Simulation summary

Formula & Method & Result \\
\hline
O* + H$_2$* → H* + OH* on Ru(10$\bar{1}$5) & rev-vdW-DF2 & H-H distance in the transition state (breaking bond) 1.05 Å; H-O distance in the transition state (forming bond) 1.34 Å; magnitude of the transition state's imaginary frequency (rigid slab) 1374 cm-1; net Bader charge on the adsorbate in the transition state -0.80 e; zero-point correction to the forward barrier -0.02 eV \\
F* + H$_2$* → H* + HF* on Mo(321) & rev-vdW-DF2 & H-H distance in the transition state (breaking bond) 1.22 Å; H-F distance in the transition state (forming bond) 1.03 Å; magnitude of the transition state's imaginary frequency (rigid slab) 185 cm-1; net Bader charge on the adsorbate in the transition state -0.58 e; zero-point correction to the forward barrier 0.01 eV \\
H$_2$* + F* → HF* + H* on the silicon-terminated (110) surface of Mo$_3$Si & rev-vdW-DF2 & H-H distance in the transition state (breaking bond) 1.05 Å; H-F distance in the transition state (forming bond) 1.21 Å; magnitude of the transition state's imaginary frequency (rigid slab) 867 cm-1; net Bader charge on the adsorbate in the transition state -0.60 e; zero-point correction to the forward barrier -0.07 eV \\